DFT-r2SCAN predicts that AlAuS₂ (#122) has a crystallographic density Dx of 5.74 g cm⁻³, an energy relative to the most stable decomposition products of 146 meV atom⁻¹ and an atomisation energy per atom of 3.94 eV/atom.

r2SCAN+rVV10 gives Tl2BiInO4 (P2/c) a crystallographic density Dx of 9.82 g cm⁻³, an energy relative to the most stable decomposition products of 98 meV atom⁻¹ and an atomisation energy per atom of 3.85 eV/atom.

r2SCAN+D4 gives tungsten sulfoselenide (#160) a crystallographic density Dx of 8.40 g cm⁻³ and an energy relative to the most stable decomposition products of 8 meV atom⁻¹.

r2SCAN+rVV10 predicts that Ba₂Si₆P₆S₅ (#5) has a crystallographic density Dx of 3.18 g cm⁻³, an energy relative to the most stable decomposition products of 104 meV atom⁻¹ and an atomisation energy per atom of 4.44 eV/atom.

DFT-r2SCAN predicts that LiInSe2 (P-42c) has a crystallographic density Dx of 4.43 g cm⁻³, an energy relative to the most stable decomposition products of -80 meV atom⁻¹ and an atomisation energy per atom of 3.31 eV/atom. When LiInSe2 (orthorhombic, Pna21) is measured, the density is 4.47 g/cm³.

r2SCAN+U predicts that RuNi₃Li₂O₈ (#8) has a crystallographic density Dx of 5.05 g cm⁻³ and an energy relative to the most stable decomposition products of 72 meV atom⁻¹.

DFT-r2SCAN predicts that LiBrO₃ (#160) has a crystallographic density Dx of 2.73 g cm⁻³ and an atomisation energy per atom of 2.83 eV/atom. Experiment gives LiBrO3 (phase not stated) a density of 3.62 g/cm³ (298 K, pycnometry).

DFT-r2SCAN gives Eu₂Li₂KH₆ (#139) a crystallographic density Dx of 3.98 g cm⁻³, an energy relative to the most stable decomposition products of 88 meV atom⁻¹, an atomisation energy per atom of 2.50 eV/atom and a density of states at the Fermi energy of 0.31 per eV per atom.

DFT-r2SCAN gives Nd2Zn4Ga2As7 (P-3m1) a crystallographic density Dx of 5.86 g cm⁻³ and a density of states at the Fermi energy of 0.175 per eV per atom.

DFT-PBE predicts that NiSc₂B₆ (#127) has a crystallographic density Dx of 4.14 g cm⁻³, an energy relative to the most stable decomposition products of 52 meV atom⁻¹, an atomisation energy per atom of 6.22 eV/atom and a density of states at the Fermi energy of 0.31 per eV per atom.

DFT-r2SCAN predicts that Ga₃NiU (#107) has a crystallographic density Dx of 9.58 g cm⁻³, an atomisation energy per atom of 4.16 eV/atom and a density of states at the Fermi energy of 0.67 per eV per atom.

DFT-r2SCAN predicts that Li3PrBi2 (P-3m1) has a crystallographic density Dx of 6.69 g cm⁻³, an energy relative to the most stable decomposition products of -25 meV atom⁻¹ and a density of states at the Fermi energy of 0.02 per eV per atom.